Calculated properties

PdCoF4 (Cmmm), biaxial ε∥ = +0.5%, (001) plane
functional: PBE
density of states within about 0.2 eV of the Fermi level: 0.614 states/eV per atom
spin polarisation near the Fermi level: -9.07 %
largest spin moment on one atom: 2.540 μB
energy relative to the unstrained cell: -20.02 meV/atom
mean in-plane stress, positive in tension: 0.445 GPa